Within SevenNet-l3i5 (machine-learned potential), Ti substituting for Mn (6-fold site) in Mn5NiS8 (I-4m2) (1 in 10) is found to have a substitutional energy of -2.12 eV.

Al substituting for Be (Al_Be) in BeHgS₂ (P-4m2, tetragonal) (substitution level 1/8) was studied in hybrid DFT (HSE06) (remark: doubtful: it includes the strain energy of another functional's geometry), where its substitutional energy equals 0.94 eV.

Within r2SCAN+D4, As substituting for S (As_S) (next to 1 Sb) in Ba₃Cu₂Rb₂S₁₀Sb₂ (P-1, triclinic) (substitution level 1/20) (remark: doubtful: it includes the strain energy of another functional's geometry) is found to have a substitutional energy of 2.72 eV.

Cd substituting for Sn (Cd_Sn) in CSnY₃ (Pm-3m, cubic) (substitution level 1/8) was studied in hybrid DFT (HSE06) (remark: doubtful: it includes the strain energy of another functional's geometry), where its substitutional energy equals 0.96 eV.